Task: estimate the DFT (PBEsol) result for hexagonal SnFe3Ge2 [P6/mmm, hexagonal].
Answer: aggregate shear-wave velocity V_S 2.940 km/s and Debye characteristic temperature from elastic data 400.8 K

Q: What does PET-OMAD-S (machine-learned potential) give for monoclinic ordered La2S2Te0.5Se0.5 [C2/m, monoclinic]?
A: The aggregate shear-wave velocity V_S is 1.669 km/s and the Debye characteristic temperature from elastic data is 172.9 K.

Task: estimate the HSE12+SOC result for orthorhombic BaSr3Bi2O [Immm, orthorhombic].
Answer: aggregate shear-wave velocity V_S 2.040 km/s and Debye characteristic temperature from elastic data 209.5 K

Task: estimate the r2SCAN meta-GGA result for MgNb2O6 [C2/m].
Answer: aggregate shear-wave velocity V_S 3.323 km/s and Debye characteristic temperature from elastic data 478.1 K

Q: What does MACE-MPA-0 (machine-learned potential) give for monoclinic BaAlGaO4 [Cc, monoclinic]?
A: The aggregate shear-wave velocity V_S is 2.913 km/s and the Debye characteristic temperature from elastic data is 383.8 K.

Q: What does r2SCAN meta-GGA give for BeCd2STe2 [Cm]?
A: The aggregate shear-wave velocity V_S is 2.017 km/s and the Debye characteristic temperature from elastic data is 223.5 K.

Task: estimate the DFT (PBEsol) result for KRbAsOF5 [Imm2].
Answer: aggregate shear-wave velocity V_S 1.539 km/s and Debye characteristic temperature from elastic data 200.4 K

Q: What does HSE12+SOC give for orthorhombic Cu2MgSiS2Te2 [Fmm2, orthorhombic]?
A: The aggregate shear-wave velocity V_S is 2.387 km/s and the Debye characteristic temperature from elastic data is 279.2 K.

Q: What does PET-OMAD-S+D3(BJ) (machine-learned potential) give for monoclinic ordered Cu2ZrSe1.5S1.5 [Cm, monoclinic]?
A: The aggregate shear-wave velocity V_S is 2.096 km/s and the Debye characteristic temperature from elastic data is 265.9 K.

Task: estimate the SevenNet-0 (machine-learned potential) result for cubic NiPt3Al8 [Pm-3m, cubic].
Answer: aggregate shear-wave velocity V_S 1.750 km/s and Debye characteristic temperature from elastic data 229.6 K

Q: What does PET-OMat-S (machine-learned potential) give for TaTiHf2Nb2Si4 [P2/m]?
A: The aggregate shear-wave velocity V_S is 3.412 km/s and the Debye characteristic temperature from elastic data is 442.4 K.

Q: What does DFT (PBEsol) give for rhombohedral ordered Ag3AuTe1.5Se0.5 [R3, rhombohedral]?
A: The aggregate shear-wave velocity V_S is 1.166 km/s and the Debye characteristic temperature from elastic data is 137.4 K.

Task: estimate the HSE06 hybrid DFT result for La3Y3MgIn2Al3 [Imm2].
Answer: aggregate shear-wave velocity V_S 2.567 km/s and Debye characteristic temperature from elastic data 282.4 K

Task: estimate the PET-OMAD-S (machine-learned potential) result for V3MoW [Cmcm].
Answer: aggregate shear-wave velocity V_S 2.033 km/s and Debye characteristic temperature from elastic data 285.2 K

Task: estimate the SevenNet-0 (machine-learned potential) result for monoclinic BeCd3Se2Te2 [C2, monoclinic].
Answer: aggregate shear-wave velocity V_S 1.564 km/s and Debye characteristic temperature from elastic data 170.4 K

Task: estimate the DFT (PBEsol) result for orthorhombic Ba3PbSbSe2Br [Immm, orthorhombic].
Answer: aggregate shear-wave velocity V_S 1.738 km/s and Debye characteristic temperature from elastic data 175.2 K

Q: What does MACE-MPA-0 (machine-learned potential) give for KRb3AuICl2 [Pm]?
A: The aggregate shear-wave velocity V_S is 1.357 km/s and the Debye characteristic temperature from elastic data is 131.1 K.

Q: What does PET-OMat-S (machine-learned potential) give for cubic Cd4S3O [P-43m, cubic]?
A: The aggregate shear-wave velocity V_S is 1.859 km/s and the Debye characteristic temperature from elastic data is 217.6 K.

Q: What does PET-MAD-S 1.6 (machine-learned potential) give for La3Y3Bi3Te2Se [Cm]?
A: The aggregate shear-wave velocity V_S is 1.929 km/s and the Debye characteristic temperature from elastic data is 201.7 K.

Task: estimate the r2SCAN meta-GGA result for hexagonal FeGeN2 [P6_3/mmc, hexagonal].
Answer: aggregate shear-wave velocity V_S 4.173 km/s and Debye characteristic temperature from elastic data 634.2 K

Q: What does DFT (PBEsol) give for orthorhombic ordered Hg0.2Zn0.8Se0.6Te0.4 [Imm2, orthorhombic]?
A: The aggregate shear-wave velocity V_S is 1.926 km/s and the Debye characteristic temperature from elastic data is 217.6 K.

Q: What does PET-MAD-S 1.6 (machine-learned potential) give for triclinic Ba2Ra4As3I3 [P-1, triclinic]?
A: The aggregate shear-wave velocity V_S is 1.350 km/s and the Debye characteristic temperature from elastic data is 126.0 K.

Q: What does SOGGA give for orthorhombic IrInS [Pmn2_1, orthorhombic]?
A: The aggregate shear-wave velocity V_S is 2.637 km/s and the Debye characteristic temperature from elastic data is 335.1 K.

Q: What does PET-OMat-S (machine-learned potential) give for CsRb3AuBr3 [Amm2]?
A: The aggregate shear-wave velocity V_S is 1.209 km/s and the Debye characteristic temperature from elastic data is 112.3 K.

Task: estimate the DFT (PBEsol) result for Mg2ZnIn2Se6 [P1].
Answer: aggregate shear-wave velocity V_S 1.840 km/s, Debye characteristic temperature from elastic data 204.8 K and harmonic average of the effective mass of holes over crystal directions 0.378 mₑ

Task: estimate the DFT (PBEsol) result for tetragonal ordered GaP0.5As0.25Sb0.25 [P-4m2, tetragonal].
Answer: aggregate shear-wave velocity V_S 2.961 km/s and Debye characteristic temperature from elastic data 345.6 K

Task: estimate the DFT (PBEsol) result for monoclinic ordered MgGeP1.5As0.5 [C2, monoclinic].
Answer: aggregate shear-wave velocity V_S 2.941 km/s and Debye characteristic temperature from elastic data 346.4 K

Task: estimate the PET-OMAD-S (machine-learned potential) result for tetragonal Sc2Pt2BiSb [P-4m2, tetragonal].
Answer: aggregate shear-wave velocity V_S 2.227 km/s and Debye characteristic temperature from elastic data 266.0 K

Task: estimate the PET-MAD-S 1.6 (machine-learned potential) result for Sr6As3P [Cm] (remark: doubtful: it relaxed to a cell whose proportions differ from the given one's by over 8%).
Answer: aggregate shear-wave velocity V_S 1.699 km/s and Debye characteristic temperature from elastic data 176.0 K

Q: What does DFT (PBEsol) give for Ga4Ge2TeSe [I-4]?
A: The aggregate shear-wave velocity V_S is 2.428 km/s and the Debye characteristic temperature from elastic data is 275.0 K.

Q: What does DFT-LDA give for MgHg2Cd3S3Te3 [P31m]?
A: The aggregate shear-wave velocity V_S is 1.536 km/s and the Debye characteristic temperature from elastic data is 169.7 K.

Task: estimate the DFT (PBEsol) result for monoclinic SnPtO4 [P2/m, monoclinic].
Answer: aggregate shear-wave velocity V_S 3.147 km/s and Debye characteristic temperature from elastic data 464.3 K